Computed values

Cr3MnP4O16 in Pm by r2SCAN => net magnetic moment μ 0.54 Bohr magnetons per atom